Computed values

compound; system; theory; d(Pt–F) for the bond broken by the reaction [angstrom]; Pt–F Mayer BO (bond cleaved in the reaction); d(In–C) for the bond broken by the reaction [angstrom]; In–C Mayer BO (bond cleaved in the reaction); r_Pt–C (bond formed during the reaction) [angstrom]; Mayer bond order of the new Pt–C bond made by the reaction
PtF6 + In(CH3)3 → Pt(CH3)F5 + In(CH3)2F TS (ligand exchange, gas phase); reaction path with spin multiplicity 3, step 2 of 2; ωB97X-D3(BJ); 2.34; 0.19; 4.63; 0.00; 2.93; 0.27